Computed values

At the HISS+SOC level, a (110)-oriented surface of Ta2NbRu [Fm-3m, #225] (6.8 Å slab) (remark: doubtful: it includes the strain energy of another functional's geometry) shows a surface energy of 2.98 J/m². According to hybrid DFT (HSE06), a (100)-oriented surface of baddeleyite-type HfO2 (15.1 Å slab) has a surface energy of 1.82 J/m². At the DFT (LDA) level, a (11-20)-oriented surface of TiGe2 [P6222, #180] (10.6 Å slab) shows a surface energy of 1.77 J/m². At the r2SCAN+rVV10 level, a (100)-oriented surface of CuHg2BS4 [I-4, #82] (5.4 Å slab) shows a surface energy of 0.71 J/m².